Compound, Space group, Functional, Volume [Å³/atom]
titanium niobium tantalum carbide (TiNb2TaC4), P2/m, PET-MAD-S 1.6 (machine-learned potential), 11.0
cesium rubidium iron arsenide (CsRbFe4As4), Cmmm, SevenNet-l3i5 (machine-learned potential), 21.4